DFT results

With r²SCAN, we obtain for Ti3NbGe2C2 in P3m1 an unscreened Drude plasma frequency ħω_p of 4.60 eV, a minimum unscreened plasma energy over polarizations of 3.36 eV, a position of the lowest plasmon resonance of 20.68 eV, a fraction of incident sunlight absorbed by an opaque specimen of 45 %, a daylight transmittance of a 10 nm film of 28 % and a bandwidth of hyperbolic dispersion of 0.00 eV. With r²SCAN, we obtain for Pd2HfIn in P4/mmm an unscreened Drude plasma frequency ħω_p of 4.17 eV, a minimum unscreened plasma energy over polarizations of 2.93 eV, a position of the lowest plasmon resonance of 12.22 eV, a plasmonic quality factor −ε1/ε2 at 633 nm of 0.23, a fraction of incident sunlight absorbed by an opaque specimen of 45 % and a daylight transmittance of a 10 nm film of 34 %. Calculations on Hf2AuIn in P4/mmm with r²SCAN yield an unscreened Drude plasma frequency ħω_p of 4.77 eV, a minimum unscreened plasma energy over polarizations of 4.07 eV, a position of the lowest plasmon resonance of 13.31 eV, a plasmonic quality factor −ε1/ε2 at 633 nm of 0.32, a fraction of incident sunlight absorbed by an opaque specimen of 42 % and a daylight transmittance of a 10 nm film of 35 %. Calculations on Ti2NbP2 in P4/mbm with r²SCAN yield an unscreened Drude plasma frequency ħω_p of 3.88 eV, a minimum unscreened plasma energy over polarizations of 3.22 eV, a position of the lowest plasmon resonance of 20.28 eV, a plasmonic quality factor −ε1/ε2 at 633 nm of 0.07, a fraction of incident sunlight absorbed by an opaque specimen of 41 % and a daylight transmittance of a 10 nm film of 28 %. Calculations on RhUS3 in Pnma with r²SCAN yield an unscreened Drude plasma frequency ħω_p of 1.11 eV, a minimum unscreened plasma energy over polarizations of 0.53 eV, a position of the lowest plasmon resonance of 19.75 eV, a fraction of incident sunlight absorbed by an opaque specimen of 60 %, a daylight transmittance of a 10 nm film of 38 % and a bandwidth of hyperbolic dispersion of 0.00 eV. Calculations on B2 HfRh with r²SCAN yield an unscreened Drude plasma frequency ħω_p of 7.09 eV, a position of the lowest plasmon resonance of 12.24 eV, a plasmonic quality factor −ε1/ε2 at 633 nm of 0.95, a fraction of incident sunlight absorbed by an opaque specimen of 38 %, a daylight transmittance of a 10 nm film of 59 % and a mean ε2 over 800–2500 nm (interband only, no Drude term) of 14. With r²SCAN, we obtain for Mg8Ag2Sn in Imm2 an unscreened Drude plasma frequency ħω_p of 4.89 eV, a minimum unscreened plasma energy over polarizations of 4.38 eV, a position of the lowest plasmon resonance of 11.18 eV, a plasmonic quality factor −ε1/ε2 at 633 nm of 0.77, a fraction of incident sunlight absorbed by an opaque specimen of 24 % and a daylight transmittance of a 10 nm film of 16 %. Calculations on LaAu5Ga2Sn in P4/mmm with r²SCAN yield an unscreened Drude plasma frequency ħω_p of 5.34 eV, a minimum unscreened plasma energy over polarizations of 4.86 eV, a position of the lowest plasmon resonance of 11.43 eV, a plasmonic quality factor −ε1/ε2 at 633 nm of 0.14, a fraction of incident sunlight absorbed by an opaque specimen of 36 % and a daylight transmittance of a 10 nm film of 24 %. Calculations on BiPdTe in Pmn21 with r2SCAN+rVV10 yield an unscreened Drude plasma frequency ħω_p of 4.39 eV, a minimum unscreened plasma energy over polarizations of 4.12 eV, a position of the lowest plasmon resonance of 16.23 eV, a fraction of incident sunlight absorbed by an opaque specimen of 41 %, a daylight transmittance of a 10 nm film of 19 % and a bandwidth of hyperbolic dispersion of 0.00 eV. With r²SCAN, we obtain for CaAu6Ga in P4/mmm an unscreened Drude plasma frequency ħω_p of 4.92 eV, a minimum unscreened plasma energy over polarizations of 4.04 eV, a plasmonic quality factor −ε1/ε2 at 633 nm of 1.1, a fraction of incident sunlight absorbed by an opaque specimen of 31 %, a daylight transmittance of a 10 nm film of 35 % and a bandwidth of hyperbolic dispersion of 0.00 eV. With r²SCAN, we obtain for MgNiRuGe in F-43m an unscreened Drude plasma frequency ħω_p of 4.52 eV, a position of the lowest plasmon resonance of 19.35 eV, a fraction of incident sunlight absorbed by an opaque specimen of 45 %, a daylight transmittance of a 10 nm film of 30 % and a mean ε2 over 800–2500 nm (interband only, no Drude term) of 29. With r²SCAN, we obtain for V6Ge2P in P-62m an unscreened Drude plasma frequency ħω_p of 1.82 eV, a minimum unscreened plasma energy over polarizations of 1.51 eV, a position of the lowest plasmon resonance of 20.55 eV, a fraction of incident sunlight absorbed by an opaque specimen of 43 %, a daylight transmittance of a 10 nm film of 17 % and a bandwidth of hyperbolic dispersion of 0.00 eV. Calculations on Hf2PdGe2 in C2/m with r²SCAN yield an unscreened Drude plasma frequency ħω_p of 2.96 eV, a minimum unscreened plasma energy over polarizations of 2.51 eV, a position of the lowest plasmon resonance of 17.99 eV, a fraction of incident sunlight absorbed by an opaque specimen of 47 %, a daylight transmittance of a 10 nm film of 23 % and a bandwidth of hyperbolic dispersion of 0.00 eV. With r²SCAN, we obtain for ScTiZn2 in P4/mmm an unscreened Drude plasma frequency ħω_p of 3.14 eV, a position of the lowest plasmon resonance of 14.08 eV, a fraction of incident sunlight absorbed by an opaque specimen of 48 %, a daylight transmittance of a 10 nm film of 25 % and a mean ε2 over 800–2500 nm (interband only, no Drude term) of 24. With r²SCAN, we obtain for V3Ge in P4/mmm an unscreened Drude plasma frequency ħω_p of 3.28 eV, a position of the lowest plasmon resonance of 20.50 eV, a fraction of incident sunlight absorbed by an opaque specimen of 41 %, a daylight transmittance of a 10 nm film of 15 %, a bandwidth of hyperbolic dispersion of 0.00 eV and a mean ε2 over 800–2500 nm (interband only, no Drude term) of 43. Calculations on RuSbTe in Pmn21 with r²SCAN yield an unscreened Drude plasma frequency ħω_p of 2.83 eV, a minimum unscreened plasma energy over polarizations of 2.47 eV, a position of the lowest plasmon resonance of 0.66 eV, an interband threshold energy Eib of 0.64 eV, a width Δ(ħω) of the transparency band above the plasmon of 0.00 eV and a fraction of incident sunlight absorbed by an opaque specimen of 57 %. Calculations on HfCo5 in P6/mmm with r²SCAN yield an unscreened Drude plasma frequency ħω_p of 4.31 eV, a minimum unscreened plasma energy over polarizations of 4.04 eV, a position of the lowest plasmon resonance of 15.09 eV, a plasmonic quality factor −ε1/ε2 at 633 nm of 0.13, a fraction of incident sunlight absorbed by an opaque specimen of 35 % and a daylight transmittance of a 10 nm film of 18 %. With r²SCAN, we obtain for SmPdSb2 in P4/nmm an unscreened Drude plasma frequency ħω_p of 4.29 eV, a minimum unscreened plasma energy over polarizations of 2.62 eV, a position of the lowest plasmon resonance of 15.55 eV, a plasmonic quality factor −ε1/ε2 at 633 nm of 0.45, a fraction of incident sunlight absorbed by an opaque specimen of 39 % and a daylight transmittance of a 10 nm film of 40 %. With r²SCAN, we obtain for Mg4Pd2Pt in R-3m an unscreened Drude plasma frequency ħω_p of 5.87 eV, a minimum unscreened plasma energy over polarizations of 5.80 eV, a position of the lowest plasmon resonance of 14.00 eV, a plasmonic quality factor −ε1/ε2 at 633 nm of 1.0, a fraction of incident sunlight absorbed by an opaque specimen of 27 % and a daylight transmittance of a 10 nm film of 35 %. Calculations on Cu2TiSn in P4/mmm with r²SCAN yield an unscreened Drude plasma frequency ħω_p of 2.86 eV, a minimum unscreened plasma energy over polarizations of 2.79 eV, a position of the lowest plasmon resonance of 15.25 eV, a fraction of incident sunlight absorbed by an opaque specimen of 47 %, a daylight transmittance of a 10 nm film of 35 % and a bandwidth of hyperbolic dispersion of 0.00 eV. Calculations on La2MgPt3Sn4 in P-4m2 with r²SCAN yield an unscreened Drude plasma frequency ħω_p of 4.36 eV, a minimum unscreened plasma energy over polarizations of 3.31 eV, a position of the lowest plasmon resonance of 13.04 eV, a fraction of incident sunlight absorbed by an opaque specimen of 46 %, a daylight transmittance of a 10 nm film of 29 % and a bandwidth of hyperbolic dispersion of 0.00 eV. Calculations on D022 NbAl3 with r²SCAN yield an unscreened Drude plasma frequency ħω_p of 1.65 eV, a minimum unscreened plasma energy over polarizations of 1.55 eV, a position of the lowest plasmon resonance of 17.97 eV, a fraction of incident sunlight absorbed by an opaque specimen of 48 %, a daylight transmittance of a 10 nm film of 16 % and a bandwidth of hyperbolic dispersion of 0.00 eV. With r²SCAN, we obtain for Cu3Si in I4/mmm an unscreened Drude plasma frequency ħω_p of 8.07 eV, a position of the lowest plasmon resonance of 18.84 eV, a plasmonic quality factor −ε1/ε2 at 633 nm of 0.91, a fraction of incident sunlight absorbed by an opaque specimen of 26 %, a daylight transmittance of a 10 nm film of 34 % and a bandwidth of hyperbolic dispersion of 0.00 eV. Calculations on LaPd2Zn9 in I41/amd with r²SCAN yield an unscreened Drude plasma frequency ħω_p of 3.23 eV, a minimum unscreened plasma energy over polarizations of 3.02 eV, a position of the lowest plasmon resonance of 12.36 eV, a plasmonic quality factor −ε1/ε2 at 633 nm of 0.52, a fraction of incident sunlight absorbed by an opaque specimen of 32 % and a daylight transmittance of a 10 nm film of 23 %. With r²SCAN, we obtain for EuCuIn4 in Cmcm an unscreened Drude plasma frequency ħω_p of 4.09 eV, a minimum unscreened plasma energy over polarizations of 3.80 eV, a position of the lowest plasmon resonance of 11.73 eV, a plasmonic quality factor −ε1/ε2 at 633 nm of 0.68, a fraction of incident sunlight absorbed by an opaque specimen of 29 % and a daylight transmittance of a 10 nm film of 18 %. With r²SCAN, we obtain for Rb2YOsO6 in Fm-3m an unscreened Drude plasma frequency ħω_p of 1.81 eV, a position of the lowest plasmon resonance of 1.12 eV, a width Δ(ħω) of the transparency band above the plasmon of 1.16 eV, a fraction of incident sunlight absorbed by an opaque specimen of 70 %, a daylight transmittance of a 10 nm film of 77 % and a mean ε2 over 800–2500 nm (interband only, no Drude term) of 2.1. Calculations on YRhGe2 in R-3m with r²SCAN yield an unscreened Drude plasma frequency ħω_p of 4.60 eV, a minimum unscreened plasma energy over polarizations of 4.06 eV, a position of the lowest plasmon resonance of 17.66 eV, a plasmonic quality factor −ε1/ε2 at 633 nm of 0.14, a fraction of incident sunlight absorbed by an opaque specimen of 47 % and a daylight transmittance of a 10 nm film of 39 %. Calculations on Ca2ZnIn in Fm-3m with r²SCAN yield an unscreened Drude plasma frequency ħω_p of 5.46 eV, a position of the lowest plasmon resonance of 10.66 eV, a plasmonic quality factor −ε1/ε2 at 633 nm of 0.36, a fraction of incident sunlight absorbed by an opaque specimen of 35 %, a daylight transmittance of a 10 nm film of 33 % and a mean ε2 over 800–2500 nm (interband only, no Drude term) of 15. Calculations on Sr4Ge2Bi5 in P2/m with r2SCAN+rVV10 yield an unscreened Drude plasma frequency ħω_p of 4.25 eV, a minimum unscreened plasma energy over polarizations of 3.56 eV, a position of the lowest plasmon resonance of 11.46 eV, a plasmonic quality factor −ε1/ε2 at 633 nm of 0.44, a fraction of incident sunlight absorbed by an opaque specimen of 43 % and a daylight transmittance of a 10 nm film of 36 %. Calculations on SrAu3Ga3 in Pmmn with r²SCAN yield an unscreened Drude plasma frequency ħω_p of 4.90 eV, a minimum unscreened plasma energy over polarizations of 4.47 eV, a position of the lowest plasmon resonance of 12.92 eV, a plasmonic quality factor −ε1/ε2 at 633 nm of 0.79, a fraction of incident sunlight absorbed by an opaque specimen of 31 % and a daylight transmittance of a 10 nm film of 29 %. Calculations on CePdAl in P-62m with r²SCAN yield an unscreened Drude plasma frequency ħω_p of 2.63 eV, a minimum unscreened plasma energy over polarizations of 2.23 eV, a position of the lowest plasmon resonance of 13.53 eV, a plasmonic quality factor −ε1/ε2 at 633 nm of 0.13, a fraction of incident sunlight absorbed by an opaque specimen of 43 % and a daylight transmittance of a 10 nm film of 28 %. With r²SCAN, we obtain for Mg2Au4Al3 in Cmce an unscreened Drude plasma frequency ħω_p of 5.39 eV, a minimum unscreened plasma energy over polarizations of 4.75 eV, a position of the lowest plasmon resonance of 12.61 eV, a plasmonic quality factor −ε1/ε2 at 633 nm of 0.81, a fraction of incident sunlight absorbed by an opaque specimen of 27 % and a daylight transmittance of a 10 nm film of 28 %.